DFT results

Pnma Ir2Si(001) on R-3m Bi2Se3(0001) | r²SCAN+rVV10 | d_min (film–substrate): 2.39 Å | interface dipole potential step ΔV: 0.0565 eV
ZrGa intermetallic (I41/amd, tetragonal), (110) surface plane | DFT (r2SCAN) | work function: 4.37 eV
W on amorphous HfO2 | DFT (r2SCAN) (remark: a learned potential made the glass) | work function Φ of the detached electrode: 4.31 eV | unrelaxed work of separation: 3.08 J/m^2
tetragonal CuInS2(101) with an orthorhombic YCuS2(100) overlayer | r²SCAN+rVV10 | work of interfacial separation: 0.888 J/m^2 | d_min (film–substrate): 2.47 Å | interface dipole potential step ΔV: -0.316 eV
Fm-3m Ag(111) on F-43m BN(110) | r²SCAN+rVV10 | d_min (film–substrate): 2.41 Å | interface dipole potential step ΔV: 0.319 eV
rock-salt KI(110)/cubic BaSnO3(100) heterostructure, coincidence cell 2 | r²SCAN+rVV10 with HSE06 band edges | valence band step from BaSnO3 to KI: 0.797 eV | conduction band step from BaSnO3 to KI: 2.92 eV
fcc Ag(110) deposited on tetragonal HgCdTe2(100) [zincblende (110)], coincidence cell 2 | r²SCAN+rVV10 with HSE06 band edges (remark: this method failed a lab check: a barrier's change between two metals on one substrate) | n-type Schottky barrier height: 0.00377 eV | p-type Schottky barrier height: 0.429 eV
GaSe on Sb2Te3 | r²SCAN+rVV10 with HSE06 band edges (remark: this method failed a lab check: barrier for holes) | valence band step from GaSe to Sb2Te3: 1.18 eV